Task: estimate the r²SCAN on HSE06 geometries result for the Li–Li complex (LiZn–LiZn) in B4 zinc oxide (charge -1, spin 1/2, about C1 symmetry, nucleus: Zn with 4 O at 1.95 to 1.98 Å, 1.98 Å from the atom with the most spin).
Answer: ⁶⁷Zn quadrupolar coupling constant C_Q 9.38 MHz and Voronoi atomic spin population ρ 0.013 electrons